Simulation summary

| crystal | space group | case | theory | remark | result |
|---|---|---|---|---|---|
| InLuBa2Se5 | P2_1, No. 4 | neutral In monovacancy, 36-atom host supercell | HISS | - | theoretical energy of the lowest unoccupied state relative to the highest occupied state 1.540 eV; cell spin magnetic moment 1 μ_B; maximum site-projected spin moment 0.412 μ_B |
| TlAuS2 | P4/mbm, No. 127 | - | GGA-PBEsol | - | theoretical energy of the lowest unoccupied state relative to the highest occupied state 0.000 eV |
| perovskite TiYO3 | Pnma, No. 62 | Ru at the Ti position, substitution level 1/8 | HSE06 | - | theoretical energy of the lowest unoccupied state relative to the highest occupied state 0.799 eV; cell spin magnetic moment 6 μ_B; maximum site-projected spin moment 0.732 μ_B |
| Cd3Hg3S2Te4 | Pm | Cl substituting for Te (site 3 of 4), 1 in 8 | GGA-PBEsol | - | theoretical energy of the lowest unoccupied state relative to the highest occupied state 0.000 eV |
| NbInO4 | P2/c, No. 13 | Cu at the In position, 25% Cu doping | DD-RSH-CAM | - | theoretical energy of the lowest unoccupied state relative to the highest occupied state 3.687 eV; cell spin magnetic moment 2 μ_B; maximum site-projected spin moment 1.303 μ_B |
| stannite-type SnZnCu2S4 | - | Rh at the Zn position, substitution level 1/4 | B3LYP | doubtful: the result may owe much to the strain of another method's geometry | theoretical energy of the lowest unoccupied state relative to the highest occupied state 0.000 eV; cell spin magnetic moment 0.999 μ_B; maximum site-projected spin moment 0.570 μ_B |
| ordered InP0.5As0.5 | Pca2_1, No. 29 | - | LDA | - | theoretical energy of the lowest unoccupied state relative to the highest occupied state 0.034 eV |
| GaIn5P2Sb4 | Pmm2, No. 25 | neutral antisite Ga on the P sublattice (next to 2 Ga and 2 In), 24-atom host supercell | rMS-RPBEl | - | theoretical energy of the lowest unoccupied state relative to the highest occupied state 0.000 eV |
| MnBiVO5 | P-1 | W substituting for V, 1 in 4 | GGA-PBEsol | - | theoretical energy of the lowest unoccupied state relative to the highest occupied state 0.000 eV |
| Mo4SSe6Te | P3m1, No. 156 | As at the Se position (site 2 of 6), substitution level 1/24 | rVV10 | - | theoretical energy of the lowest unoccupied state relative to the highest occupied state 0.000 eV |
| Al3In5As2Sb6 | Pm, No. 6 | Se at the Sb position (site 1 of 6), substitution level 1/12 | SOGGA | - | theoretical energy of the lowest unoccupied state relative to the highest occupied state 0.000 eV |
| In7P2As4Sb | R3m | - | HISS | - | theoretical energy of the lowest unoccupied state relative to the highest occupied state 0.030 eV |
| Ga8P2As3Sb3 | Pm, No. 6 | Ge at the Ga position (site 1 of 8), substitution level 1/16 | GGA-PBEsol | - | theoretical energy of the lowest unoccupied state relative to the highest occupied state 0.000 eV |
| tetragonal InTe | I4/mcm, No. 140 | Si at the In position (4-fold site), 25% Si doping | HSE06 | - | theoretical energy of the lowest unoccupied state relative to the highest occupied state 0.000 eV |
| Sr3Mn2O7 | I4/mmm | Re substituting for Mn, 1 in 8 | r²SCAN+rVV10 | not the ground state | theoretical energy of the lowest unoccupied state relative to the highest occupied state 0.000 eV |
| pyrite-type PdN2 | - | - | r²SCAN+D3(BJ)-ATM | - | theoretical energy of the lowest unoccupied state relative to the highest occupied state 0.052 eV |
| Sn3Ge8Si | Pmm2, No. 25 | In at the Sn position (next to 2 Si and 2 Sn), substitution level 1/12 | HSE06 | - | theoretical energy of the lowest unoccupied state relative to the highest occupied state 0.000 eV |
| ordered NbAs0.375P0.625 | Amm2, No. 38 | neutral Nb monovacancy (site 6 of 6), 32-atom host supercell | HSE06 | - | theoretical energy of the lowest unoccupied state relative to the highest occupied state 0.000 eV |
| CaGe3S4 | Pm | neutral H interstitial, 32-atom cell | HSE06 | - | theoretical energy of the lowest unoccupied state relative to the highest occupied state 0.000 eV |
| ordered Hf0.2Ti0.8S2 | P-3m1, No. 164 | - | rev-vdW-DF2 | - | theoretical energy of the lowest unoccupied state relative to the highest occupied state 0.071 eV |
| Hg4Cd2MgTe7 | P1, No. 1 | Al at the Hg position (site 2 of 4), substitution level 1/8 | GGA-PBEsol | - | theoretical energy of the lowest unoccupied state relative to the highest occupied state 0.000 eV |
| PbTi2Ba3O9 | Amm2, No. 38 | neutral Ti monovacancy, 30-atom host supercell | r²SCAN | - | theoretical energy of the lowest unoccupied state relative to the highest occupied state 0.070 eV |
| cubic La2O3 | Ia-3 | Mo substituting for La (site 1 of 2), 1 in 16 | HSE06 | - | theoretical energy of the lowest unoccupied state relative to the highest occupied state 2.373 eV; cell spin magnetic moment 3 μ_B; maximum site-projected spin moment 2.091 μ_B |
| FeLiSiO4 | Pc, No. 7 | neutral O monovacancy (site 3 of 4), 28-atom host supercell | HSE06 | - | theoretical energy of the lowest unoccupied state relative to the highest occupied state 1.891 eV; cell spin magnetic moment 18 μ_B; maximum site-projected spin moment 4.003 μ_B |